Compound  Space group  Method  Mean electron effective mass [electron masses]
monoclinic AcKSe4Si  P21, no. 4  r²SCAN+rVV10  0.82